rev-vdW-DF2 gives the band of the Hf-O stretch of O bonded to Hf and two Zn (mixed with the Zn-O stretch of O bonded to Hf and two Zn; skeletal bend at Zn bonded to four O; one mode per cell) at the reacting site after the step O-HfCl3* + H2O → O-HfCl2(OH)* + HCl (earlier: HfCl4 binds at O-H and loses Cl as HCl) on amorphous InGaZnO4 with 6.9 OH per nm² (1.2 nm² cell) (remark: such values missed their lab check in r2SCAN+rVV10; one small patch, and a learned potential made the glass; other bonds also changed, which the equation doesn't show; the product may have lower forms) a harmonic wavenumber of 735 cm-1.
RPBE//r2SCAN+rVV10 predicts that the reaction Sb(CH3)3(g) → Sb(CH3)2* + CH3* (dissociative adsorption; Sb(CH3)2 goes to the P atom and CH3 to the In atom) at two top atoms that face each other across a trough (bare In and bare P) on adsorbate-free InP(110) (1.47 nm² supercell) (remark: r2SCAN+rVV10 missed its lab check on barriers) has an activation barrier (from the adsorbed state) of 1.42 eV, a transition-state energy (relative to the separated reactants) of 1.20 eV and a reverse barrier of 0.89 eV.
r2SCAN+rVV10 gives Ba-substituted Pbca HfO2 (antipolar orthorhombic), Ba/(all cations) = 6.25%, compensating O vacancy site fraction = 3.12% (in-plane cell vectors of the polar phase's (111) plane scaled by -2% biaxial strain, own orientation of lowest energy, one special quasi-random Hf30Ba2O62 cell) (remark: not checked against measurements) a shortest edge of the pseudocubic cell of 4.957 Å, a middle edge of the pseudocubic cell of 5.085 Å and a longest edge of the pseudocubic cell of 5.241 Å.
PBEsol on rescaled RPBE geometries gives the point defect B_i in elemental iron (No. 229) (ferromagnetic, preferred site, 6-fold Fe coordination of B, μ_B from α-rhombohedral B) (remark: the same calculation in RPBE missed its lab check on heats of solution) a solution energy (without zero-point energy) of 1.05 eV.
HSE06 ΔSCF on r2SCAN+rVV10 geometries gives an O atom (bonded to W, and to Al of the surface) of intact adsorbed WOCl4 on bare, unpassivated (0001) surface of the α polymorph of Al2O3 (surface coverage 0.73 nm⁻²) (remark: not checked against measurements; partly dissociated, with a bond stretched by over 18%; at best metastable, as a reacted form is lower; a bond of the surface opens; less sure, as electrons probably drifted into a level that the hole pulls down) a core-level O 1s binding-energy shift (relative to O bonded to W in gaseous WOCl4) of -1.33 eV.
r2SCAN+rVV10 gives EtOH adsorbed on graphite(0001) (coverage 0.77 per nm², intact) an adsorption energy (negative if bound) of -0.32 eV.
HSE06 predicts that Ge on Hf's site in HfSiO4 (I41/amd) (net spin 1 μB at charge -1 and 0 μB at charge -2) (remark: one charge is never the lowest (negative U)) has a transition level above valence band (-1/-2) of 3.86 eV and a transition level below conduction band (-1/-2) of 3.38 eV.
r2SCAN+rVV10 predicts that the etch step (*O)3Si(OSi(CH3)3) + HF(g) → (*O)2SiF(OSi(CH3)3) + *OH (HF breaking the Si-O back bond) on amorphous SiO2 surface with OSiMe3 and OH coverages of 2.1 and 2.1 nm⁻², respectively (Si site with initial Si-O bond lengths of 1.59, 1.61, 1.65 and 1.65 Å, cleavage of the 1.65 Å bond, 1.45 nm² surface cell) (remark: one patch of a glass that a learned potential made; one site of one small amorphous model; charges from the smooth valence density) has a total Bader charge of the atoms that came from the gas (at the transition state) of -0.11 e and a total Bader charge of the atoms that came from the gas (with the products adsorbed) of -0.19 e.
RPBE//rev-vdW-DF2 predicts that the reaction AlH3(N(CH3)3)* → AlH3* + N(CH3)3* on Al-terminated RuAl(100) precovered with 2.5 acac per nm² (1.61 nm² cell, acac: acetylacetonate) (remark: the barrier may be too high, as the path starts above the reactants' lowest state) has an energy of the transition state relative to the gas-phase reactant of 0.83 eV.
r2SCAN+rVV10//rev-vdW-DF2 gives decomposition of adsorbed CHCHCH to adsorbed C2H2 and adsorbed CH on the Rh(100) surface (remark: the same calculation in rev-vdW-DF2 missed its lab check) an activation barrier from the adsorbed reactant of 0.86 eV.
r2SCAN+rVV10 on r2SCAN geometries gives (100) cleavage through a layer of substitutional Zn on Mo sites in molybdenum (No. 229) (Zn areal density 2.52 nm⁻², i.e. 1 per 4 in-plane primitive cells, uncharged cell, interlayer spacing 1.58 Å at the cut) (remark: the same calculation in r2SCAN missed its lab check; r2SCAN probably overstates the clean faces' magnetism) a change in the relaxed work of separation per Zn atom (its segregation energy from the crystal to the new surface, negative if it embrittles) of -1.97 eV and a relative change in the relaxed work of separation (from the pure crystal's) of -10.6 %.
r2SCAN gives an O atom (bonded to 3 In and 1 Ga; 3.84 Å from the defect) at interstitial H (charge -1; as a hydroxyl; nearest metals In at 2.7 Å, In at 2.8 Å, In at 2.8 Å, In at 3.0 Å and In at 3.0 Å) in amorphous In-Ga-Zn-O (In:Ga:Zn = 10:1:1) (remark: not checked against measurements; a learned potential made the glass; metals trap two of the electrons, and in HSE06 such forms are almost never as stable as charge +1; includes a lasting rearrangement of the glass; without the cell's charged background, about 0.2 eV higher per unit of positive charge; with the core hole its sign may differ) an initial-state O 1s binding-energy shift (relative to its element's mean in the defect-free film) of 0.29 eV and an initial-state O 1s binding-energy shift (relative to the same atom without the defect) of -0.01 eV.
r2SCAN+rVV10 predicts that 6-layer MoS2 with AbA BcB CaC AbA CaC BcB stacking (stacking sequence read from the bottom up, capital letters denote anions) (remark: not checked against measurements) has a share of the valence band maximum on layer 6 from the bottom of 3 %, a conduction band minimum relative to the vacuum above (at K) of -4.440 eV, a share of the conduction band minimum on layer 1 from the bottom of 100 %, a share of the conduction band minimum on layer 2 from the bottom of 0.00 %, a share of the conduction band minimum on layer 3 from the bottom of 0.00 % and a share of the conduction band minimum on layer 4 from the bottom of 0.00 %.
G0W0@ωB97X-D3(BJ)//ωB97X-D3(BJ) gives gaseous SiF(OH) (name: fluoro(hydroxo)silicon) (remark: not checked against measurements) a binding energy of occupied level 7 (counted from the highest, with levels of like energy grouped) of 32.1 eV and a binding energy of occupied level 8 (counted from the highest, with levels of like energy grouped) of 37.1 eV.
ωB97X-D3(BJ) gives the transition state of the gas-phase ligand exchange SiH2I2 + Al(N(CH3)2)3 → SiH2IN(CH3)2 + Al(N(CH3)2)2I (singlet path) a Si-I distance (breaking bond) of 2.44 Å, a Si-I Mayer bond order (breaking bond) of 1.05, a Al-N distance (breaking bond) of 1.82 Å, a Al-N Mayer bond order (breaking bond) of 0.97, a Si-N distance (forming bond) of 3.01 Å and a Si-N Mayer bond order (forming bond) of 0.07.
HSE06 predicts that C on O's site next to Y on Zr's site in HfZrO4 (Pc) (an ordered alloy, in its lowest form at each charge) (remark: not checked against measurements) has a lowest principal value of the elastic dipole (positive if it expands the crystal) (charge +1, Fermi level at the valence band top) of 8.1 eV, a middle principal value of the elastic dipole (positive if it expands the crystal) (charge +1, Fermi level at the valence band top) of 12.0 eV and a highest principal value of the elastic dipole (positive if it expands the crystal) (charge +1, Fermi level at the valence band top) of 21.2 eV.
ωB97M-V/SMD//B3LYP-D4 gives Ge–Si oxidation by H2SO5(aq) in SiGe modeled as the GeH3-SiH3 cluster (3 additional explicit water molecules, 1 M preassociated etchant, single-step oxidation) (remark: this method missed its lab check) a Gibbs energy of the reactant complex relative to the separated reactants (25 °C) of 28.7 kJ/mol, a Gibbs energy of the transition state relative to the separated reactants (Ge-O forms, Si-O forms, Ge-Si breaks, O-O breaks and 2 H transfers, 25 °C) of 131.5 kJ/mol and a Gibbs energy of the product complex relative to the separated reactants (25 °C) of -426.9 kJ/mol.
PBEsol predicts that (La, P) co-doped TiO2 in the α-PbO2 structure (1 La and 1 P on Ti sites per 16 f.u.) (lowest-energy configuration found, zero stress) (remark: the same calculation in r2SCAN+rVV10 missed its lab check; the rutile cell is partly reconstructed; the rutile cell can't hold a distortion that may lower it; the α-PbO2-type cell is partly reconstructed; these methods wrongly put other TiO2 phases below rutile; the α-PbO2-type cell's phonons weren't tested) has an energy relative to the rutile phase of -49.9 meV per formula unit.
r2SCAN with HSE06 band edges predicts that the point defect Cl_i in cubic lanthanum sesquioxide (No. 206) (dopant-favourable growth limit, μ_Cl − μ_Cl(elemental) = -1.88 eV) (remark: a lower state may be missing; not checked against measurements) has a formation energy with Fermi level at valence band top (charge +1) of 1.89 eV and a formation energy with Fermi level at valence band top (charge 0) of 3.20 eV.
r2SCAN gives the C_As–H_i complex in cubic boron monoarsenide (charge -1, C3v symmetry, local vibrational mode: the 5th highest of 7 found about its light atoms, in a phonon gap) (remark: its lab check passed, but had no case like this; further local modes may be missing) an isotope shift of the harmonic wavenumber (D in place of the defect's H) of -20.7 cm-1, a harmonic H/D wavenumber ratio (D in place of the defect's H) of 1.040, an isotope shift of the harmonic wavenumber (¹³C in place of ¹²C at the defect's C) of -1.7 cm-1 and an isotope shift of the harmonic wavenumber (¹⁰B in place of ¹¹B at a B 1.21 Å from the defect's H) of 17.6 cm-1.
HSE06 on r2SCAN geometries gives an O atom (bonded to 1 In, 1 Ga and 2 Zn at 1.84 to 2.33 Å) in amorphous In-Ga-Zn oxide (In:Ga:Zn = 1:1:2) (defect-free, quenched sample 8) (remark: such values missed their lab check; a learned potential made the glass; the sign means little, as η is near 1) a quadrupole coupling C_Q of ¹⁷O of -3.47 MHz.
r2SCAN+rVV10//rev-vdW-DF2 predicts that the reaction 1/2 [Cu(iPr-amd)]2(g) + 3 Al(C2H5)3(g) → CuAl2(s) + Al(iPr-amd)(C2H5)2(g) + 7/2 C2H4(g) + 7/2 C2H6(g) (iPr-amd: N,N'-diisopropylacetamidinate) (remark: this method missed its lab check, putting depositions too far uphill) has an electronic reaction energy of -2.18 eV, a reaction free energy with each gas at 1 bar (200 °C) of -4.92 eV, a reaction free energy with each gas at 1 bar (300 °C) of -5.46 eV and a reaction free energy with each gas at 1 bar (400 °C) of -5.98 eV.
PW6B95-D3(BJ)//ωB97X-D3(BJ) predicts that the gas-phase ligand exchange MoHCp(CO)3 + Zn(C2H5)2 → Mo(C2H5)Cp(CO)3 + ZnH(C2H5) (remark: not checked against measurements) has a reaction enthalpy at 298 K of 52.8 kJ/mol.
RPBE on r2SCAN geometries gives the point defect Y_Ta in Ta2AlC (tantalum aluminum carbide) (No. 194) (remark: not checked against measurements) a solution energy (against bulk Y and bulk Ta) of 0.79 eV.
PBEsol on HSE06 geometries gives an In vacancy with added H (charge -2; 2.3 Å into the amorphous In3GaZn2O8 from the interface; nearest its centre are H at 0.8 Å, O at 1.0 Å and Zn at 1.5 Å) in a stack of a-Al2O3/a-In3GaZn2O8 stack (remark: atoms' shifts narrowly missed their lab check; one small model of the interface; includes a wider rearrangement of the stack; atoms move off their sites) an initial-state In 3d binding-energy shift caused by the defect (one atom 2.7 Å from the defect's centre) of 0.06 eV, an initial-state In 3d binding-energy shift caused by the defect (one atom 2.9 Å from the defect's centre) of -0.60 eV, an initial-state O 1s binding-energy shift caused by the defect (one atom 3.0 Å from the defect's centre) of -0.33 eV, an initial-state Zn 2p binding-energy shift caused by the defect (one atom 3.0 Å from the defect's centre) of -0.12 eV, an initial-state In 3d binding-energy shift caused by the defect (one atom 3.2 Å from the defect's centre) of -0.41 eV and an initial-state O 1s binding-energy shift caused by the defect (one atom 3.3 Å from the defect's centre) of -0.30 eV.
rev-vdW-DF2 gives the band of the rock of CH3 bonded to Si (the lower in wavenumber of 2 such; one mode per cell) at the reacting site after the step N-H* + SiMe2(NMe2)2 → N-SiMe2(NMe2)* + HNMe2 on β-Si3N4(0001) with 6.0 NH2 and 6.0 NH per nm² (1.5 nm² cell) (remark: such values missed their lab check in r2SCAN+rVV10; the product may have lower forms) a harmonic wavenumber of 735 cm-1.
binary-encounter-Bethe (BEB) theory on G0W0 levels//ωB97X-D3(BJ) gives gaseous Zr(CH2Ph)Cl3 (name: (benzyl)trichlorozirconium) (remark: not checked against measurements) a peak total electron-impact ionization cross section of 31.3 Å² and an electron energy at the peak of the ionization cross section of 70 eV.
RPBE on r2SCAN geometries gives the point defect Sn_C in titanium carbosilicide (No. 194) (remark: not checked against measurements) a solution energy (against bulk Sn and diamond) of 7.06 eV.
r2SCAN on HSE06 geometries predicts that the point defect Zn_Si in zinc blende Si0.5Ge0.5 (No. 216) (an ordered alloy, charge 0, spin 1, about C3v symmetry, nucleus: Si with 4 Ge at 2.40 to 2.41 Å, 2.4 Å from the atom with the most spin, mean of 6 alike) (remark: probably depends on the cell's size; the isotropic part lacks core polarization) has an isotropic ²⁹Si hyperfine coupling a of -3.41 MHz and an axial ²⁹Si hyperfine coupling b (A∥ = a + 2b) of -1.80 MHz.
optB88-vdW//rev-vdW-DF2 gives the reaction AlH3(N(CH3)3)* → AlH2(N(CH3)3)* + H* on Al-terminated Al3Ta(110) precovered with 7.2 Br per nm² (surface cell area 1.4 nm²) (remark: the same calculation in rev-vdW-DF2 missed its lab check on clean surfaces' barriers; the layer has a lower arrangement that the search missed; the surface itself rearranges; may include a further rebuilding of the surface) an energy of the transition state relative to the gas-phase reactant of -0.24 eV.
HSE06 gives the Sc_Ga–v_Ga complex in gallium mononitride (charge 0, spin 3/2, about Cs symmetry, nucleus: Sc with 4 N at 1.99 to 2.11 Å, part of the defect, 4.63 Å from the atom with the most spin) a net spin on the atom (in its Voronoi cell) of -0.004 electrons, a net p spin on the atom (in its PAW sphere) of 0.001 electrons and a net d spin on the atom (in its PAW sphere) of -0.003 electrons.
ωB97M-V/C-PCM//B3LYP-D4 gives the aqueous reaction H2O + H16GeSi9 (SMILES [SiH2]1[SiH]2[SiH2][SiH]3[SiH2][SiH]1[SiH2][SiH]([SiH2]2)[GeH2]3) → H18GeOSi9 (SMILES [OH][GeH2][SiH]1[SiH2][SiH]2[SiH2][SiH2][SiH2][SiH]([SiH2]2)[SiH2]1) (1 M in pure H2O, no dissociation, no explicit solvent waters) (remark: checked against only a few measurements) a Gibbs energy of reaction at 25 °C of 48.5 kJ/mol.